Compound  Symmetry  Method  Calculated band gap Eg [eV]
C3H3BrN2O3  P21/m  HSE06+D3  4.31
AgPdAu2In  P3m1  DFT-r2SCAN  0.00